- Si(100)-(2×1) surface with every surface dimer terminated by one Cl per atom, etch step (*Ge)SiCl3 + *Ge-Cl → *Ge-*Ge + SiCl4(g) (SiCl4 leaving, with a neighbour's Cl; once the site has reacted with 2 Cl2; Ge in place of three of the site's Si neighbours), 1.18 nm² supercell: rev-vdW-DF2//r²SCAN+rVV10 (remark: r2SCAN+rVV10 missed its lab check on desorption; includes the strain of a crowded layer; other bonds change too) reaction energy (to the separated products) -1.05 eV
- reaction 4 CuAl2(s) + AlH3(N(CH3)3)(g) → Al4C3(s) + 4 CuAl(s) + AlN(s) + 6 H2(g): r²SCAN+rVV10//rev-vdW-DF2 (remark: this method missed its lab check, putting depositions too far uphill) electronic reaction energy -3.40 eV, reaction free energy with each gas at 1 bar (200 °C) -6.79 eV, reaction free energy with each gas at 1 bar (300 °C) -7.28 eV, reaction free energy with each gas at 1 bar (400 °C) -7.78 eV
- TiN (Fm-3m), Au migration by the vacancy mechanism, on N's site, paired with a vacancy of N: RPBE on r²SCAN geometries (remark: not checked against measurements) solute-vacancy binding energy (positive if they attract) 0.04 eV
- amorphous InGaZnO4 with 6.9 OH groups/nm², C atom (bonded to 3 H and Al; C-Al 2.00 Å; one of 2 alike) of intact adsorbed AlMe3, surface coverage 0.86 nm⁻²: r²SCAN on r²SCAN+rVV10 geometries (remark: one small patch, and a learned potential made the glass; the surface is metastable, as it has a lower form; at best metastable, as a reacted form is lower) Bader charge of C (ground state) -0.66 e, Bader charge of C (with the core hole, counting its charge) -1.31 e, adsorbate's gain of Bader electrons with the core hole (which overstates the charge transfer) 0.10
- gas-phase dissociative ionization e⁻ + SnMeI → SnMe⁺ + I + 2 e⁻: r²SCAN-D4//ωB97X-D3(BJ) (remark: not checked against measurements) thermochemical threshold energy at 0 K 9.71 eV
- osmium (P63/mmc, No. 194), free-standing (0001) nanofilm (thickness 4.97 nm), 23-atomic-layer film with current flowing along [1-100] at 300 K: PBEsol + non-self-consistent spin-orbit coupling on rescaled r²SCAN geometries (remark: not checked against measurements) ballistic conductance per width 72.7 G₀/nm, ballistic conductance per cross-sectional area 1.14 ×10¹⁵ S/m², ratio to the bulk's ballistic conductance per area 1.04, ratio to the bulk's conductivity (at the same constant relaxation time) 0.971
- monoclinic zirconia, Fe_i center: HSE (remark: a lower state may be missing; less sure for a partly filled d or f shell; the host's gap may be too narrow; this method missed its lab check) transition level above valence band (+4/+3) 0.38 eV, transition level below conduction band (+4/+3) 4.88 eV, transition level above valence band (+3/+2) 1.97 eV, transition level below conduction band (+3/+2) 3.30 eV, transition level above valence band (+2/+1) 3.50 eV, transition level below conduction band (+2/+1) 1.76 eV
- non-defect Al-O bond near the interface of a-In3GaZn2O8 covered by a-Al2O3, 2.8 Å into the amorphous Al2O3 from interface 2, total charge 0, reaction: Al-O + H2 → Al-H + H-O: HISS + transition-state theory with a kT/h prefactor (remark: one path at one site in one model; not checked against measurements) log10 of the zero-point-corrected forward rate per second (at 125 °C) 5.2, log10 of the zero-point-corrected forward rate per second (at 400 °C) 8.6
- amorphous In-Ga-Zn-O (In:Ga:Zn = 10:1:1), In atom (neighbours O at 2.12, 2.15, 2.16, 2.22, 2.38 and 2.63 Å; nearest metal Ga at 3.00 Å; 2.86 Å from the defect) at an O vacancy (charge +2; the missing O was bonded to 3 In; nearest metals In at 2.4 Å, In at 2.6 Å, In at 2.9 Å, In at 2.9 Å and Zn at 3.2 Å): HSE06 ΔSCF on r²SCAN geometries (remark: not checked against measurements; a learned potential made the glass; without the cell's charged background, about 0.2 eV higher per unit of positive charge) core-level In 3d binding-energy shift (relative to its element's mean in the defect-free film) 0.98 eV
- zinc-blende Si0.5Ge0.5 (F-43m, No. 216), B_Ge center, an ordered alloy, charge -1, atom: Ge with 4 Si at 2.40 to 2.44 Å, 3.8 Å from the defect: PBEsol ΔSCF on r²SCAN geometries (remark: such values missed their lab check; one k-point can split like atoms by about 0.3 eV) core-level Ge 2p binding-energy shift (relative to the perfect crystal) -0.28 eV
- perovskite-type SrTiO3 in which hafnium replaces 1 of the titanium atoms in 4 formula units, (001)-oriented film under -3% biaxial strain, space group P4, pseudocubic setting with a ≤ b: LDA (remark: the same calculation in PBEsol on the r2SCAN+rVV10 structure missed its lab check; for one orientation of the dopants) optical permittivity along a 5.72, optical permittivity along b 5.72, optical permittivity along c 5.39
- decomposition of adsorbed SiHN(C(CH3)(NCH3))(CH3) to adsorbed N,N'-dimethylacetamidinate and adsorbed SiH over Si-terminated NiSi2(111), Me-amd: N,N'-dimethylacetamidinate: r²SCAN+rVV10//rev-vdW-DF2 (remark: the same calculation in rev-vdW-DF2 missed its lab check; the barrier may be too low, as DFT didn't follow the whole path) activation barrier from the adsorbed reactant 0.86 eV
- the first intermediate in the aqueous cleavage of the Si-Si bond of SiH3-SiH3 (a cluster model of silicon) by F⁻, 3 further explicit waters, etchant at 1 mol/L, associative path; at this point: adduct: B3LYP-D4/C-PCM Si-Si distance (bond to the leaving group) 2.348 Å, Si-F distance (new bond) 1.912 Å, angle between the new bond and the bond to the leaving group 91 degrees
- amorphous In-Ga-Zn-O (In:Ga:Zn = 2:1:1), O atom (bonded to 1 In and 2 Zn at 1.92 to 2.08 Å), quenched sample no. 2, free of defects: r²SCAN (remark: such values missed their lab check; a learned potential made the glass) quadrupole coupling C_Q of ¹⁷O 2.63 MHz, field-gradient asymmetry η 0.32
- CH3N adsorbed on W(110): optB88-vdW//rev-vdW-DF2 (remark: the same calculation in rev-vdW-DF2 missed its lab check) formation energy (against CH4(g), NH3(g) and H2(g)) -0.86 eV
- elementary step SiHI2* → SiI2* + H* on the Si-terminated (210) surface of TiSi (cell with b < c < a): harmonic transition-state theory on optB88-vdW//rev-vdW-DF2 (remark: the same calculation in rev-vdW-DF2 missed its lab check on barriers; a bond is so stretched that an adsorbate may be little more than its pieces; the barrier may be far too high, as the path may not begin at the reactant's lowest pose) log10 of the forward rate constant in s⁻¹ (200 °C) 6.7, log10 of the forward rate constant in s⁻¹ (300 °C) 7.8, log10 of the forward rate constant in s⁻¹ (400 °C) 8.7, log10 of the backward rate constant in s⁻¹ (300 °C, per site at unit coverages) 9.1
- silicon carbodiimide nitride (Aea2, No. 41), Al_i center: DD-RSH-CAM (remark: a lower state may be missing; this method missed its lab check) transition level above valence band (+1/0) 3.48 eV, transition level below conduction band (+1/0) 3.99 eV, transition level above valence band (0/-1) 4.16 eV, transition level below conduction band (0/-1) 3.31 eV
- amorphous In-Ga-Zn-O (In:Ga:Zn = 2:1:3), In atom (bonded to 5 O; 3.25 Å from the defect) at interstitial H (charge +1; as a hydroxyl; nearest metals In at 2.3 Å, Zn at 2.5 Å, In at 2.6 Å, Zn at 3.0 Å and In at 3.1 Å): LAK on r²SCAN geometries (remark: such values missed their lab check, which had only other elements; a learned potential made the glass) quadrupole coupling C_Q of ¹¹⁵In -163 MHz
- amorphous In-Ga-Zn-O (In:Ga:Zn = 5:1:6), O atom (bonded to 4 In; to 3 In without the defect; 2.58 Å from the defect) at an O vacancy holding one H (charge -1; as H on metal; the missing O was bonded to 2 In and 2 Zn; nearest metals Zn at 1.9 Å, In at 2.1 Å, In at 2.1 Å, Zn at 2.5 Å and In at 3.2 Å): HSE06 on r²SCAN geometries (remark: such values missed their lab check; a learned potential made the glass; it may ionize in a larger cell; metals trap two of the electrons, and in HSE06 such forms are almost never as stable as charge +1) quadrupole coupling C_Q of ¹⁷O 3.19 MHz
- GaMe3 adsorbed on hydroxylated monoclinic HfO2(-111), with 2.3 terminal OH and 2.3 bridging OH per nm², coverage 0.76 per nm², intact: r²SCAN+rVV10 deformation energy of the surface 0.27 eV, deformation energy of the adsorbate 0.40 eV, interaction energy of the deformed adsorbate and surface -2.01 eV, nonlocal dispersion term of the adsorption energy -0.41 eV
- fcc lithium, r2SCAN lattice parameters and atomic positions: GGA-PBEsol ballistic conductance per area (across the (001) plane) 0.747 ×10¹⁵ S/m², ballistic conductance per area (across the (110) plane) 0.795 ×10¹⁵ S/m², ballistic conductance per area (across the (111) plane) 0.779 ×10¹⁵ S/m²
- an adlayer of NH2 on Al-terminated Al3Ta(110), 1.4 nm² cell: optB88-vdW//rev-vdW-DF2 (remark: not checked against measurements; the surface itself rearranges) mean formation energy per adsorbate (8.6 per nm², against NH3(g) and H2(g)) -0.93 eV, mean formation energy per adsorbate (11.5 per nm², against NH3(g) and H2(g)) -0.83 eV, mean formation energy per adsorbate (12.9 per nm², against NH3(g) and H2(g)) -0.76 eV
- amorphous InGaO_x (In/Ga = 1/1), Ga atom (bonded to 4 O; to 5 O without the defect; 2.57 Å from the defect) at an O vacancy holding two H (charge +2; as one H on metal and a hydroxyl; the missing O was bonded to 1 In and 2 Ga; nearest metals In at 2.0 Å, Ga at 2.2 Å, Ga at 2.2 Å, Ga at 3.2 Å and In at 3.3 Å): HSE06 on r²SCAN geometries (remark: such values missed their lab check; a learned potential made the glass; the structure isn't a minimum in HSE06) quadrupole coupling C_Q of ⁷¹Ga 28.5 MHz
- the gas-phase reaction BiMe2(NEt2) → BiMe2 + NEt2: a collision-limit estimate on ωB97M(2)//PBE0-D3(BJ) (remark: not checked against measurements) log10 of an upper bound on the high-pressure rate constant in s⁻¹ (200 °C) -0.5, log10 of an upper bound on the high-pressure rate constant in s⁻¹ (300 °C) 3.0, log10 of an upper bound on the high-pressure rate constant in s⁻¹ (400 °C) 5.4
- amorphous In-Ga-Zn-O (In:Ga:Zn = 1:4:1), O atom (bonded to 1 In and 2 Ga; 1.86 Å from the defect) at an O vacancy holding two H (charge +2; as one H on metal and a hydroxyl; the missing O was bonded to 1 In and 2 Ga; nearest metals Ga at 1.6 Å, Ga at 2.0 Å, In at 2.6 Å, Ga at 3.2 Å and Ga at 3.3 Å): r²SCAN (remark: not checked against measurements; a learned potential made the glass; without the cell's charged background, about 0.2 eV higher per unit of positive charge; with the core hole its sign may differ) initial-state O 1s binding-energy shift (relative to its element's mean in the defect-free film) -0.49 eV, initial-state O 1s binding-energy shift (relative to the same atom without the defect) -0.04 eV
- reaction Ir(Cp)* → Ir* + (Cp)* on Ir(211): RPBE//rev-vdW-DF2 (remark: no saddle, and the path may rise further) energy of the proposed path's top above the adsorbed reactant 0.66 eV
- amorphous SiO2 between W(110) electrodes with 1.8 more O per nm², model's only W atom bonded to ten W and two Si in the electrode in a stack: PBEsol on r²SCAN geometries (remark: atoms' shifts narrowly missed their lab check; one small model of the interface; the stack has a lower, rebuilt form) initial-state W 4f binding-energy shift (relative to the mean line inside the electrode) -0.53 eV
- vanadium disilicide (P6222, No. 180), Va_V center: GGA-PBEsol (remark: the same calculation in r2SCAN missed its lab check on diffusion in compounds; a lower path may exist) migration barrier (in the basal plane) 4.85 eV, activation energy of diffusion, formation plus migration (in the basal plane, stoichiometric crystal at 300 °C) 6.95 eV, migration barrier (along c) 4.85 eV, activation energy of diffusion, formation plus migration (along c, stoichiometric crystal at 300 °C) 6.95 eV
- Ru(tmm)(CO) adsorbed on Ru(10-11), tmm: trimethylenemethane: optB88-vdW//rev-vdW-DF2 (remark: the same calculation in rev-vdW-DF2 missed its lab check) formation energy (against Ru(s), CH4(g), H2O(g) and H2(g)) 3.61 eV
- rutile TiO2, (111) film strained 25% of the way to the lattice of IrO2, space group C2/m, the ideal rutile cell's axes a ≤ b, single domain at 0 K and fixed strain: LDA (remark: the same calculation in r2SCAN+rVV10 missed its lab check; undoped rutile TiO2 comes out much too soft) permittivity between fields of ±1 MV/cm (normal to the film) 230, polarization induced by 1 MV/cm (normal to the film) 20.27 μC/cm², energy density stored at 1 MV/cm (normal to the film) 8.92 J/cm³
- single Bi atom on freestanding monolayer 1H-WSe2 with one W and three adjacent Se atoms removed from the upper face: r²SCAN+rVV10 (remark: not checked against measurements; leaving the opening costs more) barrier to pass through the sheet from where it lands (from above) 1.45 eV, barrier to pass through the sheet from where it lands (from below) 1.39 eV
- loss of one H atom from adsorbed CHCOH to the Rh(211) surface, leaving CCOH* and H*: r²SCAN+rVV10//rev-vdW-DF2 (remark: the same calculation in rev-vdW-DF2 missed its lab check; the slab's lower magnetic state isn't used) activation barrier from the adsorbed reactant 0.38 eV, energy of the transition state relative to the gas-phase reactant -3.84 eV